DFT results

## adatom-reconstructed clean Ge(111)-2×2, reaction GeH3SiH3(g) → GeH2SiH3* + H* (dissociative adsorption; GeH2SiH3 goes to the Ge rest atom and H to the Ge adatom) at an adatom and the nearest rest atom (bare Ge and bare Ge), 1.66 nm² simulation cell
transition-state theory on r²SCAN+rVV10 results
remark: this method missed its lab check on barriers; a lower path may exist
log10 of the reaction rate per free site in s⁻¹ from the gas at 1 Torr and 300 °C: -1.8
log10 of the reaction rate per free site in s⁻¹ from the gas at 1 Torr and 400 °C: -1.3
log10 of the reaction rate per free site in s⁻¹ from the gas at 1 Torr and 500 °C: -1.0
log₁₀ of the first-order rate constant for reaction from the adsorbed state, in s⁻¹, at 300 °C: 5.7
log₁₀ of the first-order rate constant for reaction from the adsorbed state, in s⁻¹, at 400 °C: 6.5
log₁₀ of the first-order rate constant for reaction from the adsorbed state, in s⁻¹, at 500 °C: 7.1